DFT results

compound; case; theory; remark; Ga 2p core-level shift (CLS) from the mean Ga binding energy in the pristine film [eV]
amorphous InGaZnO4 of low density (5.53 g/cm³); "Ga atom (neighbours O at 1.83, 1.87 and 1.88 Å; H at 1.62 Å; nearest metal Ga at 2.97 Å; 1.62 Å from the defect) at an O vacancy holding one H (charge -1; as H on metal; the missing O was bonded to 1 In, 1 Ga and 2 Zn; nearest metals Ga at 1.9 Å, Zn at 2.0 Å, In at 2.2 Å, Zn at 2.7 Å and Ga at 3.5 Å)"; HSE06 ΔSCF on r2SCAN geometries; "not checked against measurements; a learned potential made the glass; it may ionize in a larger cell; metals trap two of the electrons, and in HSE06 such forms are almost never as stable as charge +1; without the cell's charged background, about 0.2 eV higher per unit of positive charge"; 0.17